Ga1 Ni3 in I4/mmm by DFT (PBEsol) → resistivity times mean free path, ρλ (in the basal plane) 10.05 10⁻¹⁶ Ω m², resistivity times mean free path, ρλ (along c) 6.077 10⁻¹⁶ Ω m²
Ge2 La1 Mg1 Pt1 in I-4m2 by PET-OMat-S (machine-learned potential) → shear modulus (Hill average) 48.33 GPa, Young's modulus (Hill average) 122.9 GPa, elastic constant C11 147.8 GPa, elastic constant C12 54.64 GPa, elastic constant C13 63.65 GPa, elastic constant C33 148.8 GPa
Cd4 Hg2 S3 Se2 Te1 in Cm, -3.6% biaxial strain in the (001) plane by HSE06 hybrid DFT → calculated smallest direct gap 0.547 eV
Au1 Sb1 Sn1 in P3m1 by vdW-DF-cx → elastic Debye temperature 148.2 K
Ni3Sn in P63/mmc, +1.6% biaxial strain in the (0001) plane by HSE06 hybrid DFT → lowest optical phonon at the zone centre (negative if imaginary) 92.91 cm⁻¹
BaSrGa4O8 in F-43m by r2SCAN meta-GGA → mean electronic relative permittivity 3.984, long-wavelength refractive index (mean over directions) 1.996, birefringence (extraordinary less ordinary index) 0.000
Cu1 In4 P4 Se1 in R3m by MACE-MPA-0 (machine-learned potential) → shear modulus (Hill average) 24.60 GPa, Young's modulus (Hill average) 64.46 GPa, elastic constant C11 102.4 GPa, elastic constant C12 39.66 GPa, elastic constant C13 30.01 GPa, elastic constant C33 105.2 GPa
Ni3 Pt1 Si2 in P4mm by DFT (PBEsol) → resistivity at 300 K 17.5 μΩ cm
Ba2Ag5BiSe3S3 in Cm by rev-vdW-DF2 (remark: doubtful: it includes the strain energy of another functional's geometry) → energy of mixing from Ba2Ag5BiS6 and Ba2Ag5BiSe6 in the C2/m structure 7.508 meV/atom
Au1 Ga1 Zr2 in Cmmm by DFT (PBEsol) → volume 18.6 Å³ per atom
Sc3GeS2 in P-3m1 by HSE06 hybrid DFT → density of states within about 0.2 eV of the Fermi level 0.276 states/eV per atom
Hf1 S2 Se2 Sn1 in Cm, -4.5% uniaxial strain along [001], other dimensions held by DFT-LDA → density of states within about 0.2 eV of the Fermi level 0.173 states/eV per atom
F5 Se2 Si1 in C2/m by r²SCAN+D3(BJ) → density of states within about 0.4 eV of the Fermi level 0.124 states/eV per atom
Cr4 Ta1 Ti1 in F-43m, +2% biaxial strain in the (110) plane by SCAN+rVV10 → volume 13.4 Å³ per atom
C1 Ge3 Pb1 Si3 in Amm2 by DFT-LDA (remark: doubtful: it includes the strain energy of another functional's geometry) → energy of formation 0.44 eV per atom
La1 Nb1 O8 Si2 in I-4m2 by DFT (PBEsol) → long-wavelength refractive index (mean over directions) 2.149, birefringence (extraordinary less ordinary index) 0.085
As1 Ga4 P1 Sb2 in Pmm2, +0.75% uniaxial strain along [010] by DFT-LDA → volume 24.3 Å³ per atom
Si2 Y1 in P6/mmm, +2.4% shear strain between [0001] and [1-100] by vdW-DF-cx (remark: without LO-TO splitting) → top optical phonon 416 cm⁻¹
Au1 Ru1 Sn1 Zn1 in F-43m by HSEsol (remark: doubtful: differences from other cells or methods may come from unequal k-meshes, smearings or other settings; without LO-TO splitting) → top optical phonon 170 cm⁻¹
Pb5CdS6 in C2/m by DFT-LDA (remark: doubtful: it includes the strain energy of another functional's geometry) → energy of formation -0.58 eV per atom
Al1 Ga3 P1 Sb3 in Amm2 by DFT (PBEsol) → bulk modulus 56 GPa
Cd1 Ga1 Zr4 in I422, -1% uniaxial strain along [110] by r²SCAN+SOC → calculated band gap 0.00 eV
Al1 C1 Mo1 Ta1 in P6_3mc by PET-OMat-S (machine-learned potential) (remark: without LO-TO splitting) → top optical phonon 633 cm⁻¹
Br1 Cl3 Li2 Mg1 in Amm2 by DFT (PBEsol) → volume 20.0 Å³ per atom